Calculated properties

magnesium scandium sulfide thiospinel, S$_{\mathrm{i}}$ defect; r2SCAN with HSE06 band edges; emission FWHM at room temperature for electron capture in charge state +1: 0.41 eV
DyRbS$_2$ [R$\bar{3}$m], N$_{\mathrm{S}}$ defect; r2SCAN+rVV10 with HSE06 band edges; emission FWHM at room temperature for electron capture in charge state 0: 0.49 eV
BaGa$_2$Ge$_2$O$_8$ [P2$_1$/c], Ga$_{\mathrm{Ge}}$ defect, at (0.06, 0.08, 0.74) on a 4e lattice site; r2SCAN with HSE06 band edges (remark: further charges may be stable); emission FWHM at room temperature for electron capture in charge state 0: 0.68 eV
HoTaO4 [C2/c], interstitial O; r2SCAN with HSE06 band edges; emission FWHM at room temperature for hole capture in charge state -1: 0.80 eV
cubic indium zinc sulfide [Fd$\bar{3}$m], Ni$_{\mathrm{Zn}}$ defect; r2SCAN with HSE06 band edges; emission FWHM at room temperature for electron capture in charge state +1: 0.32 eV
zircon-type scandium orthophosphate, Mn$_{\mathrm{Sc}}$ defect; r2SCAN with HSE06 band edges; emission FWHM at room temperature for electron capture in charge state 0: 0.78 eV
fergusonite yttrium tantalate [C2/c], N$_{\mathrm{O}}$ defect, crystallographic site 8f, atomic coordinates (0.24, 0.47, 0.21); r2SCAN with HSE06 band edges; emission FWHM at room temperature for electron capture in charge state 0: 0.68 eV
CaO$_3$Sr$_2$ [P$\bar{3}$m1], V$_{\mathrm{Ca}}$ defect; r2SCAN with HSE06 band edges; emission FWHM at room temperature for electron capture in charge state -1: 0.57 eV